formula; space group; system; theory; remark; top zone-centre optical mode [1/cm]
ordered GaP0.8As0.2; I-4m2, #119; -; PET-OMAD-S (machine-learned potential); without LO-TO splitting; 369
SrAg2Te2; P-3m1; -; LDA; without LO-TO splitting; 137
ordered In0.25Al0.75N; Pmm2, #25; -; PBEsol; without LO-TO splitting; 732
hexagonal MgB2; -; -; PBEsol; without LO-TO splitting; 692
Sc2O2S; P-3m1, #164; -3% [0001] uniaxial strain; r²SCAN; without LO-TO splitting; 531
In4NP2Sb; P3m1, #156; -; HSE06; without LO-TO splitting; 532
Hf4PdCu; P4/mmm; -; PBEsol; without LO-TO splitting; 170
SrMgZn2Al2; P-3m1, #164; -; PBEsol; without LO-TO splitting; 287
Ba2InO3F; P4/nmm, #129; -; PBEsol; without LO-TO splitting; 579
CaAl2B2O7; R32, #155; under 4 GPa; r2SCAN+D4; without LO-TO splitting; 1320
ordered In0.5Ga0.5Te; Pmn2_1, #31; -; PBEsol; without LO-TO splitting; 218
YMoGa; P4/nmm, #129; -; PBEsol; without LO-TO splitting; 243